First-principles data

Ba₃BiRh₂O₉ (No. 164)
functional: r2SCAN meta-GGA
5p orbital population per Ba atom (occupied states): 5.9
occupied Ba 5p band centre relative to E_F: -11.65 eV
6s orbital population per Bi atom (occupied states): 1.5
occupied Bi 6s band centre relative to E_F: -8.37 eV
6p orbital population per Bi atom (occupied states): 1.2
occupied Bi 6p band centre relative to E_F: -5.27 eV

Y₂Pt₃AgGe₄ (No. 115)
functional: r2SCAN meta-GGA
4d orbital population per Y atom (occupied states): 2.1
occupied Y 4d band centre relative to E_F: -2.61 eV
5d orbital population per Pt atom (occupied states): 9.0
occupied Pt 5d band centre relative to E_F: -4.12 eV
4d orbital population per Ag atom (occupied states): 9.7
occupied Ag 4d band centre relative to E_F: -5.55 eV